r2SCAN+rVV10 predicts that K2AgP in Cmcm has a mean refractive index change per unit pressure of 20.77 10⁻³ per GPa, a highest photoelastic stress coefficient of 71.45 per TPa, a maximum acousto-optic figure of merit M_2 for longitudinal waves of 144.4 10⁻¹⁵ s³/kg and a maximum Brillouin figure of merit n⁷p²/(ρv) of 705 10⁻⁹ m² s/kg.